When rutile-type tungsten dioxide is calculated with PET-MAD-S 1.6 (machine-learned potential) (remark: without LO-TO splitting), the highest optical phonon frequency at Γ is 745 cm⁻¹.

When Ga4AsSb2P [#6] is calculated with PET-OMat-S (machine-learned potential), the polycrystalline shear modulus in the Voigt-Reuss-Hill approximation is 32.03 GPa, the modulus of elasticity (Hill average) is 79.87 GPa, the Poisson's ratio ν_H in the Hill approximation is 0.247, the H_V (empirical estimate) is 4.836 GPa, the longitudinal wave velocity of the polycrystalline aggregate is 4.372 km s⁻¹ and the polycrystalline transverse sound velocity is 2.534 km s⁻¹.

We ran DFT-LDA on ZrReS2Te2 [#187] and found that its magnetization M is 0.04 μB/atom.

We ran SCAN on MoRu2Ir2Al4 [#156] (+3% strain applied along the [0001] axis) and found that its volume per atom is 16.6 Å³/atom.